Task: estimate the DFT-HSE06 result for the (011) surface of SrCuO2(O2) (P-1) (ending in O over SrO, from the bulk band edges).
Answer: conduction band minimum below the vacuum level 3.89 eV

Q: What does DFT-HSE06 give for the (100) surface of Sr2ZnSi2O7 (P-421m) (ending in O over Sr, from the bulk band edges)?
A: The conduction band minimum below the vacuum level is 2.06 eV.

Q: What does r²SCAN+rVV10 give for a tetragonal La$_2$MgTe$_4$(1 0 1) slab (No. 122) (terminated by a half-occupied layer of La over Te, from the bulk band edges)?
A: The conduction band minimum below the vacuum level is 3.12 eV.

Q: What does r²SCAN+U give for a monoclinic Ni$_2$Si(P$_2$O$_7$)$_2$(0 0 1) slab (No. 15) (terminated by O over O and P, from the bulk band edges)?
A: The conduction band minimum below the vacuum level is 5.18 eV.